Simulation summary

Compound; Symmetry; Case; Functional; Remark; Result
NbMo3N4; P3m1; -; HISS; -; electronic density of states near the Fermi level (within about 0.4 eV) 0.256 states/eV per atom
Na2MnZrSe4; P2/m; neutral Na vacancy (site 1 of 2), 32-atom cell; PBEsol; not the ground state; "electronic density of states near the Fermi level (within about 0.4 eV) 0.237 states/eV per atom; spin polarization around the Fermi energy 63.65 %; M_tot per cell 18.97 μ_B; maximum local spin moment 4.161 μ_B"
Ti₃Ta₂NbRu₆; No. 99; point defect Ru_Ti⁰ (site 3 of 3), simulation box of 24 atoms; r2SCAN; -; electronic density of states near the Fermi level (within about 0.4 eV) 0.810 states/eV per atom
B2 PdCu; -; point defect Pt_Cu, 1 out of 16; HSE12; doubtful; electronic density of states near the Fermi level (within about 0.4 eV) 0.387 states/eV per atom
Ti12InSn3; Pmmm; neutral Sn vacancy (site 1 of 2), 32-atom cell; LDA; -; electronic density of states near the Fermi level (within about 0.4 eV) 1.590 states/eV per atom
LaY₃Ni₈; No. 8; point defect V_Ni⁰ (site 3 of 4), simulation box of 36 atoms; r²SCAN+rVV10; -; electronic density of states near the Fermi level (within about 0.4 eV) 0.636 states/eV per atom
Fe₇NiB₄; No. 38; point defect V_Fe⁰ (site 2 of 5), simulation box of 36 atoms; LDA; -; "electronic density of states near the Fermi level (within about 0.4 eV) 0.850 states/eV per atom; spin polarization around the Fermi energy -17.82 %; M_tot per cell 36.17 μ_B; maximum local spin moment 2.057 μ_B"
Ba₂Sr₆Au; No. 225; point defect Baᵢ⁰, simulation box of 36 atoms; r2SCAN; -; electronic density of states near the Fermi level (within about 0.4 eV) 1.159 states/eV per atom